DFT results

MACE-MPA-0 (machine-learned potential) predicts that Al6Ga2Co (P-62m) (remark: without LO-TO splitting) has an ω_max(Γ) of 298 cm⁻¹. DFT-PBEsol predicts that P13C2 (R-3m) (remark: without LO-TO splitting) has an ω_max(Γ) of 625 cm⁻¹. DFT-HSE06 gives GaLa2Te (Cmcm) (remark: without LO-TO splitting) an ω_max(Γ) of 159 cm⁻¹. DFT-r2SCAN predicts that Ru2NbTi3 (P4/mmm) (remark: without LO-TO splitting) has an ω_max(Γ) of 350 cm⁻¹.